Computed values

| crystal | space group | case | theory | surface energy [J/m2] |
|---|---|---|---|---|
| rhombohedral Sc₆Cu₆Be₁₄Zn₃ | R-3m | (01-12) facet | r2SCAN meta-GGA | 1.9 |